## tetragonal ScPb2SbO6 (space group #123)
PBE results
orientationally averaged effective hole mass (harmonic average): 0.610 mₑ

## hexagonal BaAu5 (space group #191)
r²SCAN results
N(E) within ~0.2 eV of E_F: 0.456 states/eV per atom

## hexagonal NbRu4MoC6 (space group #187)
PET-OMat-S (machine-learned potential) results
remark: without LO-TO splitting
highest-frequency Γ mode without LO–TO splitting: 638 1/cm

## alpha-PbO2-type MgF2
PBE+D3(BJ) results
remark: doubtful
orientationally averaged effective hole mass (harmonic average): 2.362 mₑ

## CuAu-ordered GaP0.5As0.5, under biaxial strain of -0.5% in the (001) plane
PBE results
remark: doubtful
static relative permittivity: 14.9

## tetragonal WSe3 (space group #129)
revPBE results
remark: doubtful
N(E) within ~0.2 eV of E_F: 0.305 states/eV per atom

## orthorhombic ordered Zr0.25Ti0.75S2 (space group #21), under biaxial strain of -0.5% in the (001) plane
r²SCAN results
distance from zirconium to the furthest atom in its first coordination sphere: 2.521 Å
strain component in the direction normal to (001): 0.368 %

## CuGaSeTe (space group I212121)
PBEsol results
cell parameter a: 5.777 Å
length of lattice vector b: 5.792 Å
lattice constant c: 11.51 Å
mass density: 5.864 g/cc
mean distance to the closest neighbouring atom: 2.452 Å

## wurtzite GaAs (space group #186)
PET-OMAD-S (machine-learned potential) results
lowest optical-branch frequency at the BZ center (negative for an imaginary mode): 51.68 1/cm

## 3C-SiC (space group F-43m)
PBE results
E − E(R3m): 0.37 meV per atom

## monoclinic ordered Ga0.5Al0.5NO4 (space group #5)
PBE results
volume: 11.1 Å³/atom

## rhombohedral Sc2YAlO6 (space group #146)
MACE-MPA-0+D3(BJ) (machine-learned potential) results
remark: without LO-TO splitting
highest-frequency Γ mode without LO–TO splitting: 673 1/cm

## β-Y2Si2O7, +1.6% [001] uniaxial strain
HSE06@PBE results
calculated minimum direct band gap: 6.611 eV

## trigonal PbZnI4 (space group #156)
PBE+D3(BJ) results
volume: 36.0 Å³/atom

## CuTe, freestanding sheet
WC results
remark: doubtful
N(E) within ~0.2 eV of E_F: 0.305 states/eV per atom

## Mg2Zn2S3Se (space group Amm2)
PBE results
cell parameter a: 3.977 Å
length of lattice vector b: 7.990 Å
lattice constant c: 11.31 Å
mass density: 3.275 g/cc
mean distance to the closest neighbouring atom: 2.413 Å
minimum first-shell coordination distance d_min of S: 2.380 Å